DFT results

7.5 I/nm² adsorbed on the initially bare 4H-SiC (11-20) surface, reaction HI(g) → I(surface) + 1/2 H2(g), 1.07 nm² cell
functional: rev-vdW-DF2//r²SCAN+rVV10
remark: r2SCAN+rVV10 missed its lab check on metals
mean reaction energy (from zero up to this coverage): -1.11 eV

hexagonal GaN, B_Ga–Mn_Ga center, charge +1, C1 symmetry, atom: the defect's B, with 4 N as neighbours
functional: r2SCAN
single-atom (Einstein) wavenumber (stiffest axis, with all other atoms held): 640 cm-1
single-atom (Einstein) wavenumber (middle axis, with all other atoms held): 624 cm-1
single-atom (Einstein) wavenumber (softest axis, with all other atoms held): 610 cm-1

OH-terminated α-cristobalite SiO2(101) with 4.9 single Si-OH groups per nm², band of the antisymmetric deformation of CH3 bonded to Si (6 modes per cell) at the reacting site before the step O-SiMe3* + GaMe3 → O-GaMe2* + SiMe4 (earlier: SiMe3(NMe2) binds at O-H and loses NMe2 as HNMe2), 1.6 nm² cell
functional: PBEsol
remark: such values missed their lab check in r2SCAN+rVV10
harmonic wavenumber (intensity-weighted mean): 1388 cm-1

a-In-Zn-O (cation ratio In:Zn = 2:1), O atom (bonded to 3 In and 1 Zn; 3.95 Å from the defect) at an O vacancy (charge 0; the missing O was bonded to 3 In; nearest metals In at 1.6 Å, In at 2.0 Å, In at 2.1 Å, Zn at 3.6 Å and Zn at 3.6 Å)
functional: r2SCAN
remark: not checked against measurements; a learned potential made the glass; with the core hole its sign may differ
initial-state O 1s binding-energy shift (relative to its element's mean in the defect-free film): 0.63 eV
initial-state O 1s binding-energy shift (relative to the same atom without the defect): 0.03 eV

Si0.5Ge0.5(100)-2×1 with 1 ML of Cl (one on every dimer atom), C atom (in C2H5Zn; bonded to 2 H, C and Zn) of reacted ZnEt2 (split into C2H5ClZn (with Cl from the slab, on Cl) and C2H5 (on Ge)), coverage 0.82 per nm²
functional: r²SCAN ΔSCF on r²SCAN+rVV10 geometries
remark: not checked against measurements; one random arrangement of the alloy; other products may be lower
core-level C 1s binding-energy shift (relative to C bonded to 2 H, C and Zn in gaseous ZnEt2): -0.19 eV
initial-state part of the C 1s shift (relative to C bonded to 2 H, C and Zn in gaseous ZnEt2): 1.19 eV
final-state (screening) part of the C 1s shift (relative to C bonded to 2 H, C and Zn in gaseous ZnEt2): -1.38 eV

a-In-Zn-O (cation ratio In:Zn = 1:2), Zn atom (bonded to 4 O; 3.14 Å from the defect) at an O vacancy holding one H (charge +1; as H on metal; the missing O was bonded to 4 Zn; nearest metals Zn at 1.9 Å, Zn at 1.9 Å, Zn at 2.4 Å, Zn at 3.1 Å and Zn at 3.2 Å)
functional: r2SCAN
remark: such values missed their lab check; a learned potential made the glass
quadrupole coupling C_Q of ⁶⁷Zn: 19.8 MHz
field-gradient asymmetry η: 0.79

Al(CH3)Cp adsorbed on Al/Ru-terminated RuAl(110)
functional: RPBE//rev-vdW-DF2
remark: the same calculation in rev-vdW-DF2 missed its lab check; an adsorbate's ring lies on the surface, and has nearly left its metal; some starts fell apart, so it may be short-lived
formation energy (against Al(s), CH4(g) and H2(g)): 5.87 eV

dissociation of adsorbed HCOOH into adsorbed HCOO and H on CO-precovered Ir(111) (3.9 CO per nm²), 1.03 nm² cell
functional: harmonic transition-state theory on rev-vdW-DF2
remark: this method missed its lab check on clean surfaces' barriers
log10 of the forward rate constant in s⁻¹ (200 °C): 9.6
log10 of the forward rate constant in s⁻¹ (300 °C): 10.2
log10 of the forward rate constant in s⁻¹ (400 °C): 10.6
log10 of the backward rate constant in s⁻¹ (300 °C, per site at unit coverages): 6.3